First-principles data

potassium silver palladium fluoride (KAgPdF6) [P3m1] was studied in r2SCAN, where its energy of formation equals -1.86 eV per atom.